Computed values

Formula & Case & Theory & Remark & Result \\
\hline
gallium(III) nitride & Oᵢ defect, charge -1, spin 1/2, about Cs symmetry, nucleus: Ga with 1 O at 1.80 Å and 3 N at 1.93 to 1.94 Å, 3.13 Å from the atom with the most spin & r2SCAN on HSE06 geometries & this charge is never the stable one & ⁶⁹Ga quadrupolar coupling constant CQ 38.1 MHz; spin density integrated over the atom's Voronoi cell -0.004 electrons \\
the reaction NH* + O* → OH* + N* on Rh(211) & - & rev-vdW-DF2 & this method missed its lab check & activation energy relative to the separately adsorbed reactants 0.54 eV \\
gas-phase ion-pair formation e⁻ + HfCl(OEt) → Hf(OEt)⁺ + Cl⁻ + e⁻ & - & PBE0-D3(BJ)//ωB97X-D3(BJ) & not checked against measurements; the spin-orbit correction may lower a closed shell slightly too much & Eth (thermochemical, 0 K) 7.65 eV \\
Si₄O₅N₂ in the amorphous state & one He atom, TS geometry, bottleneck site of one supercell, within a ring formed by 8 Si, 3 N and 5 O atoms, centred 1.98 Å from the closest atom of the undistorted network, shortest contact He···O = 2.21 Å & r2SCAN+rVV10 & a learned potential made the glass & helium partial charge from Bader analysis -0.03 e; maximum atomic displacement of the glass 0.28 Å; deformation energy of the glass 0.12 eV \\